Simulation summary

MgHgCd2Se4 [I-42m, #121] (temperature: 300) was studied in Boltzmann equation in PBEsol, where its average lattice thermal conductivity at 300 K from the Boltzmann transport equation (PBEsol) equals 1.83 W/m·K, its lowest directional κ_L at 300 K from the PBEsol phonon Boltzmann transport equation equals 1.76 W/m·K, its lattice thermal conductivity anisotropy κ_max/κ_min at 300 K (PBEsol, BTE) equals 1.07, its mean frequency-normalised phonon broadening at 300 K from Boltzmann transport with the PBEsol functional equals 3.30 % and its coherence fraction κ_C/κ_L at 300 K (PBEsol, BTE) equals 5.09 %.

huntite-type YGa3(BO3)4 [R32] (temperature: 300, grain: 20) was studied in Boltzmann equation in PBEsol, where its average lattice thermal conductivity at 300 K from the Boltzmann transport equation (PBEsol) equals 3.60 W/m·K, its lowest directional κ_L at 300 K from the PBEsol phonon Boltzmann transport equation equals 3.19 W/m·K, its lattice thermal conductivity anisotropy κ_max/κ_min at 300 K (PBEsol, BTE) equals 1.38, its mean frequency-normalised phonon broadening at 300 K from Boltzmann transport with the PBEsol functional equals 2.55 %, its coherence fraction κ_C/κ_L at 300 K (PBEsol, BTE) equals 16.81 % and its average lattice thermal conductivity for a grain size of 20 nm at 300 K (BTE, PBEsol) equals 2.56 W/m·K.

Within Boltzmann equation in PBEsol, grattarolaite (Fe3O3(PO4)) [R3m] (temperature: 300) (remark: without scattering by spins) is found to have an average lattice thermal conductivity at 300 K from the Boltzmann transport equation (PBEsol) of 3.26 W/m·K, a lowest directional κ_L at 300 K from the PBEsol phonon Boltzmann transport equation of 3.26 W/m·K and a lattice thermal conductivity anisotropy κ_max/κ_min at 300 K (PBEsol, BTE) of 1.00.

Within Boltzmann equation in PBEsol, rock-salt YN (temperature: 300) (remark: without scattering by electrons) is found to have an average lattice thermal conductivity at 300 K from the Boltzmann transport equation (PBEsol) of 21.09 W/m·K, a lowest directional κ_L at 300 K from the PBEsol phonon Boltzmann transport equation of 21.09 W/m·K and a lattice thermal conductivity anisotropy κ_max/κ_min at 300 K (PBEsol, BTE) of 1.00.